[PBEsol+DMFT] Sr2CuB2O6 [P2_1/c], v_O^{0} (site 1 of 3), 44-atom host supercell: largest long-lived d-shell local moment in the paramagnetic state = 0.842 μB, maximum equal-time d-shell moment = 0.937 μB
[PBEsol+DMFT] CaRuFeP2 [I-4m2]: largest long-lived d-shell local moment in the paramagnetic state = 0.188 μB, maximum equal-time d-shell moment = 1.678 μB
[PBEsol+DMFT] VTeI [P2_1/m]: largest long-lived d-shell local moment in the paramagnetic state = 2.219 μB, maximum equal-time d-shell moment = 2.654 μB
[PBEsol+DMFT] MnPd3Zn4 [P4/mmm]: largest long-lived d-shell local moment in the paramagnetic state = 3.248 μB, maximum equal-time d-shell moment = 3.417 μB